Density: theory against experiment

tetragonal Fe3B (I-4)
- calculated, DFT-r2SCAN: 7.5 g/cm³
- lab: 7.3 g/cm³ (tetragonal)

CeB6 (Pm-3m)
- calculated, DFT-PBE: 4.877 g/cm³
- calculated, DFT-PBEsol: 4.974 g/cm³
- calculated, DFT-r2SCAN: 4.84 g/cm³
- lab: 4.87 g/cm³ (cubic)

La3AgSnS7 (P63)
- calculated, DFT-r2SCAN: 5 g/cm³
- calculated, DFT-HSE06: 5.04 g/cm³
- calculated, r2SCANh: 5.02 g/cm³
- lab: 5.158 g/cm³ (hexagonal, calculated from lattice parameters)

K2Ta2O3F6 (Pnma)
- calculated, DFT-r2SCAN: 4.87 g/cm³
- lab: 4.79 g/cm³

BaMgGe (P4/nmm)
- calculated, rev-vdW-DF2: 4.58 g/cm³
- calculated, DFT-PBEsol: 4.64 g/cm³
- calculated, DFT-PBE: 4.45 g/cm³
- lab: 4.54 g/cm³ (anti-PbFCl type, directly measured density)
- lab: 4.56 g/cm³ (anti-PbFCl type, from cell volume, X-ray)

beta-Zr (Im-3m)
- calculated, DFT-PBE: 6.621 g/cm³
- calculated, DFT-PBEsol: 6.949 g/cm³
- calculated, DFT-r2SCAN: 6.61 g/cm³
- lab: 6.4 g/cm³ (β (bcc))

schafarzikite-type MgSb2O4
- calculated, DFT-HSE06: 5.08 g/cm³
- calculated, DFT-r2SCAN: 5.11 g/cm³
- calculated, r2SCAN+rVV10: 5.22 g/cm³
- lab: 5.09 g/cm³

Gd5Si3 (P63/mcm)
- calculated, DFT-r2SCAN: 7.07 g/cm³
- lab: 7.212 g/cm³ (X-ray)

TaSe2 (R-3m)
- calculated, optB86b-vdW: 7.89 g/cm³
- calculated, r2SCAN+D3(BJ): 8.369 g/cm³
- calculated, r2SCAN+rVV10: 8.33 g/cm³
- lab: 8.593 g/cm³ (CdCl2 type, powder, X-ray density)

ThSi2-type GdSi2
- calculated, DFT-r2SCAN: 6.08 g/cm³
- lab: 6.19 g/cm³ (tetragonal, theoretical density)

CdCl2 (R-3m)
- calculated, r2SCAN+rVV10: 4.11 g/cm³
- calculated, vdW-DF3-opt2: 4.12 g/cm³
- calculated, rVV10: 4.018 g/cm³
- lab: 4.047 g/cm³ (298 K, specific gravity)
- lab: 4.08 g/cm³ (rhombohedral, 298 K)
- lab: 4.05 g/cm³ (hexagonal)
- lab: 4.07 g/cm³ (hexagonal)

SiO2 (P6422)
- calculated, DFT-PBE: 2.371 g/cm³
- calculated, DFT-r2SCAN: 2.433 g/cm³
- calculated, DFT (LDA): 2.482 g/cm³
- lab: 2533 kg/m³, or 2.533 g/cm³ (β-quartz, high-temperature phase)
- lab: 2.53 g/cm³ (β-quartz, high-temperature form)
- lab: 2.52 g/cm³ (α-quartz (high-temperature form))

Na3As (P63/mmc)
- calculated, HSEsol: 2.45 g/cm³
- calculated, DFT-r2SCAN: 2.42 g/cm³
- calculated, DFT-PBE: 2.352 g/cm³
- lab: 2.36 g/cm³
- lab: 2.328 g/cm³ (hexagonal)
- lab: 2.37 g/cm³ (X-ray density)

Te2Br (Pnma)
- calculated, r2SCAN+rVV10: 5.56 g/cm³
- lab: 5.61 g/cm³ (single crystal, observed density, direct density measurement)
- lab: 5.8 g/cm³ (single crystal, X-ray density, X-ray diffraction)

CrCl3·6H2O (C2/c)
- calculated, r2SCAN+U+rVV10: 1.96 g/cm³
- lab: 1.835 g/cm³ (bright green isomer, (Cr(H2O)4Cl2)Cl.2H2O, 298 K)
- lab: 1.836 g/cm³ ([Cr(H2O)4Cl2]Cl·2H2O isomer)

sarcopside Fe3(PO4)2 (P21/c)
- calculated, DFT-HSE06: 3.9 g/cm³
- calculated, r2SCAN+U: 3.91 g/cm³
- lab: 3.94 g/cm³ (sarcopside, calculated from X-ray cell)